First-principles data

Compound & Space group & System & Method & Remark & Result \\
\hline
isolated neutral Sc–Kr atom pair & - & collision: head-on, energy: CM frame, electronic state: lowest found & scalar-relativistic CCSD(T) & not checked against measurements & classical turning point at 1 eV 2.425 angstrom; classical turning point at 3 eV 2.083 angstrom; classical turning point at 10 eV 1.735 angstrom; classical turning point at 30 eV 1.418 angstrom; classical turning point at 100 eV 1.081 angstrom; classical turning point at 300 eV 0.809 angstrom \\
the gas-phase dissociation SbH3⁻ → SbH2⁻ + H & - & - & ωB97M-V//ωB97X-D3(BJ) & not checked against measurements; the ion is at best metastable & dissociation energy D_0 0.80 eV \\
GaN(10$\bar{1}$0) with Ga-NH$_{2}$ and N-H surface groups, one on each top Ga and N atom & - & reaction N-GaMe2* + H → N-GaMe* + CH4 (ligand's removal by a hydrogen atom; following N-H* + GaMe3 → N-GaMe2* + CH4; the grafted Ga is bonded to one N and one NH2 of the surface), 0.99 nm² supercell & HSE06-D3(BJ)//r2SCAN+rVV10 & not checked against measurements; that state lies past the path's highest saddle & pre-reaction adsorption energy, negative when bound -0.02 eV \\
gas-phase ligand-exchange reaction VOCl$_{3}$ + Al(CH$_{3}$)$_{3}$ → VO(CH$_{3}$)Cl$_{2}$ + Al(CH$_{3}$)$_{2}$Cl & - & - & ωB97M-V//ωB97X-D3(BJ) & not checked against measurements & molar reaction enthalpy Δ$_{r}$H at T = 298 K -61.4 kJ mol⁻¹; Gibbs free energy change for the reaction at 100 °C and 1 bar -67.0 kJ mol⁻¹; Gibbs free energy change for the reaction at 200 °C and 1 bar -68.9 kJ mol⁻¹; Gibbs free energy change for the reaction at 300 °C and 1 bar -70.9 kJ mol⁻¹; Gibbs free energy change for the reaction at 400 °C and 1 bar -72.9 kJ mol⁻¹ \\
gas-phase electron-impact dissociative ionization InFBr$_{2}$ + e⁻ → Br⁺ + InFBr + 2e⁻ & - & - & B2GP-PLYP-D3(BJ)//ωB97X-D3(BJ) & not checked against measurements & E$_{th}$ (thermochemical, 0 K) 14.78 eV \\
cobalt metal & P6$_{3}$/mmc & decohesion at a (0001) layer of aluminum atoms substituting for cobalt, 4.78 Al atoms/nm² (1 per 4 primitive surface cells), charge-neutral supercell, cleaved between atomic layers 1.98 Å apart & DFT-PBEsol & - & tensile stress across the cleavage plane when rigidly opened by 2.2 Å 5.69 GPa \\
Al substituting for Ga at the 180° domain wall on (10$\bar{1}$0) in wurtzite GaN & - & inversion domain boundary of zigzag IDB* type, charge state 0, wall area per defect 99 Å² & HSE06 on r2SCAN+rVV10 geometries & not checked against measurements & domain-wall binding energy of the defect (positive = bound) 0.054 eV; defect energy offset between the two domains, magnitude 0.000 eV \\
O vacancy with two H inside, in amorphous InZnO (cation ratio In:Zn = 5:1) & - & - & HISS & a learned potential made the glass; not checked against measurements; a larger cell would probably lower r2SCAN's barrier at some sites & RMS deviation from the site average of the lowest one-jump barrier in charge state 0, from two M–H to one M–H and one OH (M = metal) 0.24 eV \\
clean Si(001)-2x1 with its in-plane lattice constant changed by −3.0% & - & reaction SiH2Cl2(g) → SiH2Cl* + Cl* (dissociative adsorption; the two halves go to the two atoms of one dimer) at whichever two nearby dimer atoms give the lowest path (bare Si and bare Si), 2.22 nm² supercell & transition-state theory on r2SCAN+rVV10 & this method missed its lab check on barriers & log10 of the surface reaction rate constant in s⁻¹, starting from the adsorbed state, at 800 °C 11.4; log10 of the surface reaction rate constant in s⁻¹, starting from the adsorbed state, at 1000 °C 11.5 \\
gas-phase abstraction pathway from MoO$_{2}$Cl$_{2}$ + H to MoO$_{2}$Cl + HCl & - & - & PW6B95-D3(BJ)//ωB97X-D3(BJ) & the same calculation in ωB97M-V missed its lab check on transition metals' reaction enthalpies & molar reaction enthalpy Δ$_{r}$H at T = 298 K -19.0 kJ mol⁻¹ \\
reaction Si(OH)(NH$_{2}$)$_{2}$(OSiH$_{3}$) + H$_{2}$O → Si(OH)$_{2}$(NH$_{2}$)$_{2}$ + SiH$_{3}$(OH) in aqueous solution & - & non-ionized species at 1 mol·L⁻¹ in pure water, solvent not modeled explicitly & LC-ωPBE-D3(BJ)/SMD//B3LYP-D4 & checked against only a few measurements & free energy of reaction ΔG$_{r}$ (T = 25 °C) 8.2 kJ mol⁻¹ \\
O(2×2)/Ru(0001) surface with hcp-site O at 1/4 ML coverage & - & surface Ru atom (bonded to O and 9 Ru, and to 2 C and W of the adsorbate; 0.9 Å below the adsorbate-free surface's top heavy atom) beside reacted W(CO)6 (split into C5O5W (on Ru) and CO (on Ru)), adsorbate coverage of 0.99 per nm² & r2SCAN ΔSCF on r2SCAN+rVV10 geometries & its lab check passed, but had no case like this; other products may be lower & E$_{B}$(Ru 3d5/2) (E$_{F}$ = 0, calibrated to one experimental line) 280.12 eV; binding energy offset of the ruthenium 3d5/2 photoemission peak from the substrate's own peak 0.13 eV; initial-state contribution to the Ru 3d5/2 core-level shift relative to the substrate peak 0.14 eV; Ru 3d5/2 final-state shift vs. the substrate line -0.01 eV \\